First-principles data

formula; symmetry; theory; remark; E_f [eV/atom]
Be2P2Ra; I4/mmm; BEEF-vdW; doubtful: it includes the strain energy of another functional's geometry; -0.66
ordered HgSi0.5Ge0.5O3; R-3; TM; -; -1.40
Co3Ti; P63/mmc; PET-OMat-S (machine-learned potential); -; -0.26
AlAu3In; P21/m; PET-MAD-S 1.6 (machine-learned potential); -; -0.26
ordered BaMg0.25Cd0.75; Im-3m; BEEF-vdW; -; -0.30
Ga2InN7Sc4; I4mm; LAK; doubtful: it includes the strain energy of another functional's geometry; -1.18
MgY3N; R-3c; HSE06; doubtful: it includes the strain energy of another functional's geometry; -0.80
INZn2; Pnma; PET-OMat-S (machine-learned potential); -; -0.31
SrAg2SiTe3Se; P1; PBEsol; -; -0.50
LiO2RbZn; C2/m; TM; doubtful: it includes the strain energy of another functional's geometry; -1.58
AsBeMgP3Si2; P1; optB86b-vdW; doubtful: it includes the strain energy of another functional's geometry; -0.33
N5Nb2Ti2Zr; I4mm; optB88-vdW; doubtful: it includes the strain energy of another functional's geometry; -1.66